HSE06 predicts that RuSbAs [Pmn2_1] (at the lattice parameters of NiSbAs) has a density of electronic states g(E) within roughly 0.2 eV on either side of the Fermi level of 0.543 states/eV per atom.
rSCAN predicts that InN [P-6m2] has a density of electronic states g(E) within roughly 0.2 eV on either side of the Fermi level of 0.101 states/eV per atom.
HSE06 predicts that ZrHf2N [Cmmm] has a density of electronic states g(E) within roughly 0.2 eV on either side of the Fermi level of 0.312 states/eV per atom and a mean magnitude of the group velocity on the Fermi surface of 5.144 10⁵ m/s.
PBEsol gives Al3Ge [Fm-3m] (remark: doubtful: the k-mesh, or the interpolation on it, may be too coarse) a density of electronic states g(E) within roughly 0.2 eV on either side of the Fermi level of 0.379 states/eV per atom and a mean magnitude of the group velocity on the Fermi surface of 12.51 10⁵ m/s.